DFT results

[r2SCAN+rVV10] a shorted capacitor of wurtzite ZnO (0001) between N-ended HfN(111) electrodes, 8 cation planes thick, rock-salt HfN strained to fit the film, abrupt single-domain model (remark: the same calculation in HSE06 missed its lab check; an electrode reconstructed; sensitive to the k-mesh; carriers spilled into the film in r2SCAN+rVV10, so barriers and fields reflect a pinned band edge, not the interface): electron barrier Φe at the interface with negative bound polarization charge = -1.27 eV, electron Schottky barrier height with polarization pointing toward the interface = -0.34 eV, hole barrier Φh at the interface with negative bound polarization charge = 2.45 eV, p-type SBH (polarization into the interface) = 1.53 eV
[PBEsol with a finer k-mesh on r2SCAN+rVV10 geometries] a shorted capacitor of polar (Pca21) Hf0.5Zr0.5O2 (001) between Ta-ended TaN(111) electrodes, 8 cation planes thick, ordered alloy, rock-salt TaN strained to fit the film, abrupt single-domain model, polarization counted from cubic fluorite, with 1/2 F added for each outermost cation at its top interface, polarized away from the top interface (remark: the same calculation in HSE06 missed its lab check; an electrode reconstructed): electron barrier Φe at the interface with negative bound polarization charge = 1.13 eV, electron Schottky barrier height with polarization pointing toward the interface = 1.54 eV, hole barrier Φh at the interface with negative bound polarization charge = 2.92 eV, p-type SBH (polarization into the interface) = 2.51 eV
[TASK on r2SCAN+rVV10 geometries] zero-bias junction of FE Hf0.5Zr0.5O2(001) (Pca2_1) with Ti-terminated TiN(111) on both sides, single-domain ordered alloy with 8 cation layers, abrupt contacts to rock-salt TiN strained to the film's lattice, zero of polarization at cubic fluorite, polarized toward the top contact, where 1/6 O is added per outermost cation (remark: the same calculation in HSE06 missed its lab check; sensitive to spin): electron Schottky barrier height with polarization pointing toward the interface = 0.90 eV
[RPBE on r2SCAN+rVV10 geometries] a shorted capacitor of tetragonal (P4mm) BaTiO3 (001) between Pt(001) electrodes, 17 cation planes thick, ending in TiO2, fcc Pt strained to fit the film, abrupt single-domain model, with Sn in place of all the outermost cations at its top interface, polarized toward the top interface (remark: the same calculation in HSE06 missed its lab check): electron barrier Φe at the interface with negative bound polarization charge = 0.40 eV, electron Schottky barrier height with polarization pointing toward the interface = 1.40 eV, hole barrier Φh at the interface with negative bound polarization charge = 1.53 eV, p-type SBH (polarization into the interface) = 0.53 eV
[PBEsol with a finer k-mesh on r2SCAN+rVV10 geometries] shorted Hf0.5Zr0.5O2-based FeCAP (Pca21 phase, (001) orientation) with CoSi2(001) electrodes terminated by silicon, 8 cation planes thick, ordered alloy, fluorite-type CoSi2 strained to fit the film, abrupt single-domain model, polarization counted from cubic fluorite, with 1 O added for each outermost cation at its top interface, polarized toward the top interface (remark: the same calculation in HSE06 missed its lab check; the electrode is strained by up to 5.1%; an electrode reconstructed): electron barrier Φe at the interface with negative bound polarization charge = 1.20 eV, electron Schottky barrier height with polarization pointing toward the interface = 0.93 eV, hole barrier Φh at the interface with negative bound polarization charge = 2.82 eV, p-type SBH (polarization into the interface) = 3.09 eV
[PBEsol on r2SCAN+rVV10 geometries] W(110)/wz-Al0.75Y0.25N(0001)/W(110) heterostructure under short-circuit conditions, film of 8 cation monolayers, minority cations ordered in zigzag chains, bcc W strained in-plane to the film, single-domain (remark: the same calculation in HSE06 missed its lab check; the electrode is strained by up to 5.4%; an interface reacted): electron barrier Φe at the interface with negative bound polarization charge = 0.48 eV, electron Schottky barrier height with polarization pointing toward the interface = 1.26 eV, hole barrier Φh at the interface with negative bound polarization charge = 2.25 eV, p-type SBH (polarization into the interface) = 1.47 eV
[RPBE on r2SCAN+rVV10 geometries] W(110)/wz-Al0.67Sc0.33N(0001)/W(110) heterostructure under short-circuit conditions, 8 cation planes thick, ordered alloy with zigzag chains of the rarer cation, bcc W strained to fit the film, abrupt single-domain model, with 1/3 N added for each outermost cation at its top interface, polarized away from the top interface (remark: the same calculation in HSE06 missed its lab check): electron barrier Φe at the interface with negative bound polarization charge = 1.08 eV, electron Schottky barrier height with polarization pointing toward the interface = 1.32 eV, hole barrier Φh at the interface with negative bound polarization charge = 1.90 eV, p-type SBH (polarization into the interface) = 1.65 eV
[PBEsol with a finer k-mesh on r2SCAN+rVV10 geometries] Pt(111)/wz-Al0.67Sc0.33N(0001)/Pt(111) heterostructure under short-circuit conditions, 8 cation planes thick, ordered alloy (minority cations in zigzag chains), epitaxially strained fcc Pt, ideally abrupt interfaces, single polar domain, W as the top electrode's first atomic plane, P up, toward the top interface (remark: the same calculation in HSE06 missed its lab check; an electrode reconstructed): electron barrier Φe at the interface with negative bound polarization charge = 1.50 eV, electron Schottky barrier height with polarization pointing toward the interface = 1.26 eV, hole barrier Φh at the interface with negative bound polarization charge = 1.26 eV, p-type SBH (polarization into the interface) = 1.50 eV
[PBEsol on r2SCAN+rVV10 geometries] polar o-phase (Pca21) HfO2 (111) layer between two grounded Au (111) contacts, sharp-interface monodomain model, 6 cation planes, fcc Au strained to the film's in-plane cell, cubic fluorite reference for P (remark: the same calculation in HSE06 missed its lab check; the electrode is strained by up to 7.7%; an electrode reconstructed): electron barrier Φe at the interface with negative bound polarization charge = 2.31 eV, electron Schottky barrier height with polarization pointing toward the interface = 1.80 eV, hole barrier Φh at the interface with negative bound polarization charge = 2.05 eV, p-type SBH (polarization into the interface) = 2.56 eV
[PBEsol in Quantum ESPRESSO on r2SCAN+rVV10 geometries] a shorted capacitor of tetragonal (P4mm) BaTiO3 (001) between Au(001) electrodes, 17 cation planes thick, ending in TiO2, fcc Au strained to fit the film, abrupt single-domain model (remark: the same calculation in HSE06 missed its lab check; sensitive to the k-mesh; carriers spilled into the film in r2SCAN+rVV10, so barriers and fields reflect a pinned band edge, not the interface): electron barrier Φe at the interface with negative bound polarization charge = -0.12 eV, electron Schottky barrier height with polarization pointing toward the interface = -0.26 eV, hole barrier Φh at the interface with negative bound polarization charge = 1.93 eV, p-type SBH (polarization into the interface) = 2.07 eV
[TASK on r2SCAN+rVV10 geometries] Mo(110)/wz-Al0.67Sc0.33N(0001)/Mo(110) heterostructure under short-circuit conditions, 8 cation planes thick, ordered alloy with zigzag chains of the rarer cation, bcc Mo strained to fit the film, single domain, with 1/3 F added for each outermost cation at its top interface, polarized toward the top interface (remark: the same calculation in HSE06 missed its lab check): electron barrier Φe at the interface with negative bound polarization charge = 1.34 eV, electron Schottky barrier height with polarization pointing toward the interface = 1.74 eV, hole barrier Φh at the interface with negative bound polarization charge = 2.63 eV, p-type SBH (polarization into the interface) = 2.23 eV
[spin-polarized r2SCAN+rVV10 on geometries relaxed without spin] shorted capacitor of polar (Pca21) Hf0.5Zr0.5O2 (001) on Ti-ended TiN(111) and under Ta-ended TaN(111), 8 cation planes thick, ordered alloy, rock-salt TiN and rock-salt TaN strained to fit the film, abrupt single-domain model, polarization counted from cubic fluorite, polarized away from the top interface (remark: the same calculation in HSE06 missed its lab check; an electrode reconstructed; the film became distorted at an interface): electron barrier Φe at the interface with negative bound polarization charge = 0.99 eV, electron Schottky barrier height with polarization pointing toward the interface = 0.35 eV, hole barrier Φh at the interface with negative bound polarization charge = 3.59 eV, p-type SBH (polarization into the interface) = 4.23 eV